Simulation summary

compound; system; method; remark; result
isolated slab with 6 metal-atom layers built from bulk antipolar Pbca HfO2 in the (100) orientation; reference cell for hkl: 10.0 × 5.2 × 5.0 Å, O → NH substitutions per face: 1 per 26 Å²; r2SCAN+rVV10; "not checked against measurements; sensitive to the arrangement of H; the k-mesh can miss a band edge"; "mean IE of the two faces 5.79 eV; mean electron affinity of the two faces 2.50 eV; calculated VBM–CBM gap (counting any surface states) 3.30 eV"
slab model of the orthorhombic Pca21 ZrO2 (100) surface (free-standing, 2 cation layers); clean slab with relaxed in-plane lattice vectors, areas from the initial (as-cut) cell, polar axis along [001]; one-shot HSE06 on r2SCAN+rVV10 orbitals and geometries; "not checked against measurements; the film left that phase as it relaxed, and what it became depends on the search; the k-mesh can miss a band edge"; "mean IE of the two faces 9.37 eV; mean electron affinity of the two faces 3.03 eV; calculated VBM–CBM gap (counting any surface states) 6.34 eV"
β-Ga2O3(100) slab in vacuum (6 cation layers, bulk space group C2/m); indexed with a = 12.2 Å, b = 3.0 Å, c = 5.8 Å, (2×1) slab, each surface with 2 adsorbed H2O per 35 Å²; one-shot HSE06 on r2SCAN+rVV10 orbitals and geometries; "not checked against measurements; sensitive to the arrangement of H; the k-mesh can miss a band edge"; "ionization potential (IP) at the face with the higher vacuum level 7.29 eV; ionisation energy on the lower-vacuum-level side 6.88 eV; EA (higher-vacuum-level surface) 3.04 eV; χ (surface with lower E_vac) 2.63 eV; calculated VBM–CBM gap (counting any surface states) 4.25 eV"
vacuum-separated HfO2 (101) slab containing 6 cation planes and constructed from the tetragonal structure (space group P42/nmc); indexed on a 3.6 × 3.6 × 5.2 Å cell, bare, doped with 1 Al for Hf and 1 interstitial H per 45 Å² cell, dopants in the second cation layer; one-shot HSE06 on r2SCAN+rVV10 orbitals and geometries; "not checked against measurements; the doped film is only metastable; the k-mesh can miss a band edge"; "ionization potential (IP) at the face nearest the dopants 7.69 eV; ionisation potential of the surface furthest from the dopants 7.91 eV; electron affinity of the surface near the dopants 1.89 eV; χ (surface far from the dopants) 2.11 eV; calculated VBM–CBM gap (counting any surface states) 5.80 eV"
unsupported (100) thin film of I41/amd anatase TiO2 with a thickness of 8 metal-atom layers; bare slab subjected to a biaxial strain of +2%; r2SCAN+rVV10; "not checked against measurements; the k-mesh can miss a band edge"; "mean IE of the two faces 7.39 eV; mean electron affinity of the two faces 4.75 eV; calculated VBM–CBM gap (counting any surface states) 2.64 eV"
a free-standing (101) film of 8 cation layers cut from polar orthorhombic (Pca21) Hf0.5Zr0.5O2; polar axis c, Hf and Zr in alternate planes, with 3 × (O replaced by NH) on each face per 37 Å² cell; one-shot HSE06 on r2SCAN+rVV10 orbitals and geometries; "not checked against measurements; it may have no barrier to the lower form; sensitive to the arrangement of H; only metastable; the k-mesh can miss a band edge"; "ionisation energy of the positively polarised face 3.77 eV; IE of the P⁻ face 5.60 eV; E_vac − E_CBM at the positive polar face 0.85 eV; electron affinity (EA) on the face with negative polarisation charge 2.69 eV; calculated VBM–CBM gap (counting any surface states) 2.91 eV"
free-standing (0001) film of 4 cation layers cut from hexagonal (P-3m1) La2O3; indexed with a = 3.9 Å, b = 3.9 Å, c = 6.1 Å, (2×2) slab, each surface with 7 adsorbed H2O per 53 Å²; r2SCAN+rVV10; "not checked against measurements; the film left that phase as it relaxed, and what it became depends on the search; the phase may yet survive in DFT; some molecules are loosely bound and turn easily; sensitive to the arrangement of H; the k-mesh can miss a band edge"; "mean IE of the two faces 5.33 eV; mean electron affinity of the two faces 0.82 eV; calculated VBM–CBM gap (counting any surface states) 4.50 eV"
unsupported ultrathin film of rutile-phase SnO2 (P42/mnm) consisting of 10 cation planes parallel to (101); pristine surface; r2SCAN+rVV10; "not checked against measurements; the k-mesh can miss a band edge"; "mean IE of the two faces 7.53 eV; mean electron affinity of the two faces 6.16 eV; calculated VBM–CBM gap (counting any surface states) 1.37 eV"